Calculated properties

Crystal & Space group & Case & Theory & Remark & Result \\
\hline
low-density a-InGaZnO₄ model with ρ = 4.75 g·cm⁻³ & - & In atom (with a share of the trapped electrons; neighbours O at 2.11, 2.13 and 2.21 Å; nearest metal Zn at 2.53 Å; 1.99 Å from the defect) at an O vacancy (charge 0; the missing O was bonded to 1 In and 2 Zn; nearest metals In at 2.0 Å, Zn at 2.2 Å, Zn at 2.6 Å, Ga at 3.1 Å and Ga at 3.3 Å) & HSE06 ΔSCF on r2SCAN geometries & not checked against measurements; a learned potential made the glass; includes a lasting rearrangement of the glass & indium 3d core-level binding energy minus its mean value in the film without defects -0.33 eV \\
isolated slab with 8 metal-atom layers built from bulk ferroelectric Pca21 HfO₂ in the (101) orientation & - & polar axis along c, 1×2 supercell, 1 O²⁻ transferred from the negative to the positive surface per 73 Å² & r2SCAN+rVV10 & not checked against measurements & cation sublattice layer spacing L1–L2 (L1 at the positive face of the polarization P) 1.441 angstrom; cation sublattice layer spacing L2–L3 (L1 at the positive face of the polarization P) 1.987 angstrom; cation sublattice layer spacing L3–L4 (L1 at the positive face of the polarization P) 1.788 angstrom; cation sublattice layer spacing L4–L5 (L1 at the positive face of the polarization P) 1.817 angstrom; cation sublattice layer spacing L5–L6 (L1 at the positive face of the polarization P) 1.804 angstrom; cation sublattice layer spacing L6–L7 (L1 at the positive face of the polarization P) 1.883 angstrom \\
reaction dmbd* → CH3C(CH)C(CH2)CH3* + H* on Ru(0001) & - & dmbd: 2,3-dimethylbutadiene & r2SCAN+rVV10//rev-vdW-DF2 & not checked against measurements & reaction energy at infinite separation of the adsorbed species -0.47 eV \\
H loss from adsorbed CH₂CHCC to give CHCHCC* and H* on β-Mo₂N(001) with Mo/N termination & - & - & optB88-vdW//rev-vdW-DF2 & not checked against measurements; the program warned about an electronic state & reaction energy at infinite separation of the adsorbed species 0.09 eV \\
clean Ir(111) & - & surface Ir atom (bonded to H and 9 Ir, and to Si of the adsorbate; 0.2 Å above the adsorbate-free surface's top heavy atom) beside reacted SiH2I2 (split into SiH (on Ir), H (on Ir) and 2 × I (on Ir)), θ = 0.98 nm⁻² & r2SCAN+rVV10 & other products may be lower & bond length d(Ir-H) 1.60 angstrom; d_min(Ir–Ir) 2.69 angstrom; Ir-Ir bond length (max) 2.85 angstrom; Ir–Si(ads) bond length 2.36 angstrom \\
a-InGaZnO (In:Ga:Zn = 1:1:4) & - & Zn atom (bonded to 4 O; 4.00 Å from the defect) at an O vacancy holding one H (charge -1; as H on metal; the missing O was bonded to 1 In and 3 Zn; nearest metals Ga at 1.5 Å, In at 1.8 Å, Zn at 2.5 Å, Zn at 2.6 Å and Zn at 3.3 Å) & r²SCAN & not checked against measurements; a learned potential made the glass; metals trap two of the electrons, and in HSE06 such forms are almost never as stable as charge +1; without the cell's charged background, about 0.2 eV higher per unit of positive charge; with the core hole its sign may differ & initial-state chemical shift of the Zn 1s binding energy from its mean in the defect-free film 0.20 eV; ΔEB(Zn 1s, initial state) with respect to the same site in the defect-free cell -0.12 eV \\
SiBr* → Br* + Si* step on silicon-terminated TaSi₂(10-12) & - & - & optB88-vdW//rev-vdW-DF2 & the same calculation in rev-vdW-DF2 missed its lab check; the saddle has no imaginary mode on a rigid slab; an earlier saddle may be higher & activation energy from the adsorbed reactant 0.54 eV \\
TaTiN₂ & I4₁/amd & neutral V_{N} defect, alloy with an ordered atomic arrangement & PBEsol on r2SCAN geometries & not checked against measurements & defect formation energy with N₂ as the reference 2.62 eV \\